rutile TiO2 supercell (8 formula units) containing 2 interstitial H plus 1 Ba substituting for Ti, most stable ordering identified (Cm), optimized at zero stress by GGA-PBEsol (remark: not checked against measurements; the rutile cell is partly reconstructed) => lowest Γ-point optical phonon frequency (26-atom cell, no LO-TO splitting) 69 cm^-1, frequency of the hardest optical Γ mode in the 26-atom cell with no LO-TO correction 3523 cm^-1